First-principles data

| Formula | Symmetry | System | Functional | Remark | Result |
|---|---|---|---|---|---|
| Mn6MgInC2 | Fm-3m | spins alternating (111) planes | MS2 | doubtful: the cell isn't fully relaxed | theoretical E_gap 0.00 eV |
| tetragonal zirconium hafnium oxide (Zr2HfO6) | I4/mmm, #139 | P = 3 GPa | DFT-PBEsol | - | theoretical direct band gap 3.659 eV |
| tetragonal nickel vanadium nitride (Ni2V2N) | P4/mmm, #123 | - | DFT (LDA) | - | DOS within ~0.2 eV of EF 1.095 states/eV per atom |
| Y3Sc2BN6 | Cm | - | DFT-r2SCAN | - | density ρ 4.787 g/cm^3; average nearest-neighbor distance ⟨dNN⟩ 2.015 Å; lattice parameter a 14.88 Å; cell length b 3.226 Å; c-axis length 6.725 Å; lattice angle β of the conventional cell 103.9 deg |